Simulation summary

rhombohedral ordered NaTa₀.₅Nb₀.₅O₃ (space group R-3); GGA-PBEsol (remark: doubtful); harmonic mean of the directional hole effective masses 3.712 m0
ScSnSbS₄, atomically thin sheet; r²SCAN; harmonic mean of the directional hole effective masses 0.336 m0
In3GaP4 (space group R3m), +3% uniaxial strain along [0001], other dimensions held; LDA (remark: doubtful: the gap is so narrow that the bands may be inverted); harmonic mean of the directional hole effective masses 0.089 m0
tetragonal cadmium gallium oxide (space group I-4); GGA-PBEsol (remark: doubtful); harmonic mean of the directional hole effective masses 0.723 m0
rhombohedral ordered InGa₀.₅Al₀.₅O₃ (space group R3); GGA-PBEsol; harmonic mean of the directional hole effective masses 1.868 m0
α-alane (aluminium hydride), +2% uniaxial strain along [0001], other dimensions held; GGA-PBEsol (remark: doubtful); harmonic mean of the directional hole effective masses 2.271 m0
rhombohedral ordered W₀.₅Mo₀.₅S₂ (space group R3m), +0.75% biaxial strain in the (0001) plane; r²SCAN; harmonic mean of the directional hole effective masses 0.600 m0
orthorhombic NaCu₂Br₃ (space group Cmcm); r²SCAN (remark: doubtful); harmonic mean of the directional hole effective masses 2.622 m0